First-principles data

compound, symmetry, case, method, remark, energy of substitution [eV]
ZrMnFeP2, I-4m2, "Ti substituting for Zr, 1 in 5", TM, doubtful: it includes the strain energy of another functional's geometry, 1.0